WC gives substitutional silver on the cadmium site (Ag_Cd) in ordered Mg0.5Cd0.5GeP2 [I-4] (1 out of 5) (remark: doubtful) a total magnetic moment per cell of 0.000 μ_B and a maximum site-projected spin moment of 0.000 μ_B.
PBEsol predicts that a neutral N interstitial in Ga3NAsSb [Cm] (36-atom cell) has a density of states within about 0.4 eV of the Fermi energy of 0.142 states/eV per atom.
r2SCAN gives neutral gold on the indium site (Au_In) (next to 1 Ag, 1 Au, 3 In and 4 Ni) in AgAuIn6Ni4 [P2/m] (36 atoms/cell) a density of states within about 0.4 eV of the Fermi energy of 0.465 states/eV per atom.
DSH gives a neutral H vacancy (site 2 of 2) in Cs5H4Br [C2/m] (30-atom cell) a calculated largest gap near E_F of 2.979 eV, a calculated energy gap between occupied and unoccupied states of 2.188 eV, a total magnetic moment per cell of 1 μ_B and a maximum site-projected spin moment of 0.025 μ_B.
vdW-DF-cx gives a neutral Ni vacancy (11-fold site) in TiNi5Si [P4/mmm] (28-atom cell, from the pure elements) (remark: doubtful: it includes the strain energy of another functional's geometry) a defect formation energy of 1.9 eV.
r2SCAN predicts that substitutional nitrogen on the oxygen site (N_O) (4-fold site) in BiO12Y6 [R-3] (8.33% N substitution) has a density of states within about 0.4 eV of the Fermi energy of 0.012 states/eV per atom.
r2SCAN gives CrTi2V2 [Fmmm] a unit cell dimension a of 4.356 Å, a unit cell dimension b of 4.354 Å, a c-axis lattice parameter of 15.16 Å, a density of 5.767 g cm⁻³, a mean nearest-neighbour (NN) spacing of 2.547 Å and an average nearest-neighbor distance around Cr (CN = 8) of 2.613 Å.
HSE06 predicts that AuPd3Sb8 [R-3] (remark: doubtful: it includes the strain energy of another functional's geometry) has an E_f of -0.4 eV per atom.
HSE06 predicts that the (010) facet of pyrite PdSe2 (15.0 Å thick film) has a calculated E_g of 0.0 eV. In experiments on bulk PdSe2 (Pbca), the band gap is 0.4 eV (thermal gap).
HSE12 gives RhAsP [P21] (remark: doubtful) an average electron effective mass of 0.71 m0.
mBEEF gives the (11-20) surface of LaZnAsN [R3m] (7.9 Å film) a density of states within about 0.2 eV of the Fermi energy of 0.613 states/eV per atom.
r2SCAN predicts that the (010) facet of As4MoV [Cm] (9.8 Å thick film) has an electron work function of 4.7 eV.
r2SCAN gives the (100) surface of Ta5Au [Cmmm] (3.4 Å film) (remark: doubtful) a density of states within about 0.2 eV of the Fermi energy of 1.080 states/eV per atom.
PBEsol gives a neutral silver vacancy (V_Ag) (next to 8 Ag, 3 Mg and 1 Y) in Ag6MgY [C2/m] (32-atom supercell, referenced to the pure elements) a defect formation energy of 0.9 eV.
PBEsol predicts that a neutral tellurium vacancy (V_Te) (next to 3 Ga and 3 Ge) in GaGeInTe3 [P3m1] (24 atoms/cell) has a density of states within about 0.4 eV of the Fermi energy of 0.401 states/eV per atom.
MACE-MPA-0 (machine-learned potential) gives Te substituting for As in a sheet of AsP3 (1 in 12) a substitution energy E_sub of 0.5 eV.
r2SCAN gives Fe5GeRuSi2Ti3 [Cm] (remark: doubtful) an average electron effective mass of 2.24 m0.
PBEsol gives substitutional bismuth on the tellurium site (Bi_Te) in a sheet of S3TaTeW (1 out of 6) a density of states within about 0.4 eV of the Fermi energy of 0.455 states/eV per atom.
HSE06 gives Pb4SSe4Sn [C2/m] an E_f of -0.6 eV per atom.
r2SCAN+D4 gives a neutral cesium self-interstitial (Cs_i) in CsF3Sr [P4/mbm] (30-atom supercell, referenced to the pure elements) (remark: doubtful: it includes the strain energy of another functional's geometry) a defect formation energy of 4.2 eV.
PBEsol predicts that the (110) facet of Ag2ScY3 [P4/mmm] (5.0 Å thick film) has an electron work function of 3.1 eV.
LDA predicts that substitutional tin on the indium site (Sn_In) in InNa5S4 [P2_1/m] (1 out of 4) (remark: doubtful: the moment doesn't fit the electron count, so bands are partly filled on this k-mesh) has a total magnetic moment per cell of 0.744 μ_B and a maximum site-projected spin moment of 0.144 μ_B.
PBEsol predicts that Te4V5 [I4/m] has an E_f of -0.3 eV per atom.
HSE06 gives substitutional cobalt on the nickel site (Co_Ni) (5-fold site) in As4La2Ni3Pt [C222] (1 out of 9) a density of states within about 0.4 eV of the Fermi energy of 0.337 states/eV per atom.
HSE06 predicts that the (010) facet of GaPtSc [Pnma] (8.7 Å thick film) has a density of states within about 0.2 eV of the Fermi energy of 0.396 states/eV per atom.
PBEsol predicts that the (110) surface of CoNiCu3 [I4mm] (7.0 Å film) has a density of states within about 0.2 eV of the Fermi energy of 0.833 states/eV per atom, a spin polarisation near the Fermi level of -58.56 % and a maximum site-projected spin moment of 1.848 μ_B.
PBEsol predicts that the (001) facet of MnNiP [P4/nmm] (11.6 Å thick film) has an electron work function of 3.9 eV.
r2SCAN predicts that a neutral H interstitial in Ca2Pt3Zn [R-3m] (24-atom cell, from the pure elements) has a defect formation energy of 0.1 eV.
r2SCAN predicts that GdO3Sc [P2_1/m] has an average electron effective mass of 0.74 m0.
PBEsol predicts that the (101) facet of AlCo4Ti5 [P4/mmm] (11.3 Å thick film) has a calculated E_g of 0.0 eV.
r2SCAN gives AgAlCu2 [Pmmn] a V/N of 14 Å³/atom.
HISS predicts that the (001) facet of Au2Nb [I4/mmm] (6.0 Å thick film) has a calculated E_g of 0.0 eV.